We ran PBEsol on LiAg2TaSe4 (I-4) (-4.5% uniaxial strain along [100]) and found that its volume per atom is 24.9 Å³/atom.